First-principles data

crystal, space group, case, functional, remark, result
monoclinic ZrO₂, -, Ca_{Zr}–Al_{Zr} center, r2SCAN meta-GGA, -, metastable transition level above valence band (-2/-3) 1.07 eV
Ga₂Te₃, "Cc, No. 9", "Te_{Ga} center, at (0.03, 0.25, 0.5), Wyckoff 4a", HSE06 hybrid DFT, further charges may be stable, transition level above valence band (+1/0) 0.32 eV; transition level below conduction band (+1/0) 1.03 eV; transition level above valence band (0/-1) 0.39 eV; transition level below conduction band (0/-1) 0.96 eV; transition level above valence band (-1/-3) 1.32 eV; transition level below conduction band (-1/-3) 0.03 eV
CdTe, -, "interstitial Te (Teᵢ) diffusion, path: the easiest that leads in all three directions", r²SCAN+rVV10 on a learned potential's paths, -, migration barrier in all three directions 0.29 eV
GaAs, -, Si_{As}–Ga_{As} center, r2SCAN meta-GGA, -, transition level above valence band (+1/0) -0.03 eV; transition level above valence band (0/-1) 0.19 eV; transition level above valence band (-1/-2) 0.57 eV; transition level above valence band (-2/-3) 0.93 eV